When the etch step (*N)SiF3 + H(g) → *NH + SiF3(g) (H• breaking the last Si-N back bond, from the N side; once the site has reacted with 2 HF) on amorphous Si3N4 with 4.3 F and 4.3 NH per nm² (at a site with one Si that starts bonded to F at 1.57, F at 1.58, F at 1.58 and N at 1.67 Å, whose 1.67 Å bond breaks, 1.16 nm² cell) is calculated with rev-vdW-DF2//r2SCAN+rVV10 (remark: r2SCAN+rVV10 missed its lab check on barriers; a lower path may exist; its edge-sharing tetrahedra may be unusually reactive; one patch of a glass that a learned potential made; one site of one small amorphous model; semilocal DFT tends to lower or remove radicals' barriers; the surface is metastable, as it has a lower form), the activation barrier (from the adsorbed state) is 1.03 eV, the transition-state energy (relative to the separated reactants) is 0.94 eV, the reverse barrier (from the adsorbed products) is 1.38 eV and the overall barrier (largest rise from any state to a later one, desorption included) is 1.03 eV. We ran harmonic transition-state theory on optB88-vdW//rev-vdW-DF2 on the reaction NH2* + O* → NH* + OH* on Al-terminated Al3Ta(110) (remark: the same calculation in rev-vdW-DF2 missed its lab check on barriers) and found that its log10 of the forward rate constant in s⁻¹ (200 °C, per site at unit coverages) is 2.5, its log10 of the forward rate constant in s⁻¹ (300 °C, per site at unit coverages) is 4.3, its log10 of the forward rate constant in s⁻¹ (400 °C, per site at unit coverages) is 5.5 and its log10 of the backward rate constant in s⁻¹ (300 °C, per site at unit coverages) is 7.6. We ran hybrid DFT (HSE06) on BaPdGe3 [I4mm, tetragonal] (at the r2SCAN equilibrium geometry) and found that its mean Fermi velocity is 9.23 ×10⁵ m/s. We ran DFT (r2SCAN) on F trapped at a vacancy of Ir in IrO2 [P42/mnm] (F next to 2 Ir and 1 O, host O displaced off the lattice sites) and found that its vibrational energy ħω of F in the fixed host (lowest of three modes) is 26 meV, its vibrational energy ħω of F in the fixed host (middle of three modes) is 53 meV and its vibrational energy ħω of F in the fixed host (highest of three modes) is 57 meV.